Computed values

ML PtSe2/ML Ga2S3 vdW heterostructure (Ga2S3 in the polar α-In2Se3 phase), 1×1 on 1×1 unit cells, mismatch taken up by the polar layer, its dipole directed away from PtSe2, which is on the side with sixfold coordination
functional: r2SCAN+rVV10
remark: not checked against measurements
Eb: 17.85 meV/Å²
spacing of the atomic planes bounding the van der Waals gap: 3.010 angstrom
electrostatic potential difference (top vacuum minus bottom vacuum): -1.533 V
areal density of electrons transferred from the polar layer to PtSe2: 0.66 ×10¹² cm⁻²